Simulation summary

We ran r²SCAN on Ti2Pd2Sn (R-3m) and found that its volume is 17 Å³/atom. We ran r²SCAN on Ce2Co3Ge5 (Ibam) and found that its bulk modulus is 107 GPa.